Computed values

Q: What does ωB97M-V/SMD//B3LYP-D4 with no outer waters give for [Zn(NH$_{2}$OH)$_{2}$(H$_{2}$O)$_{4}$]2+ in water (octahedral, singlet, ligand bound by 1 O on N and 1 amine N, protonated at O on N and amine N; ligand, in any protonation state: hydroxylamine) (remark: a structure keeps a stray imaginary mode)?
A: The Wiberg bond order from Zn to the ligand's O on N is 0.13, the ligand amine N–Zn Wiberg bond order is 0.16, the lowest Wiberg index between zinc and an aqua ligand is 0.09 and the WBI_max(Zn–OH₂) is 0.11.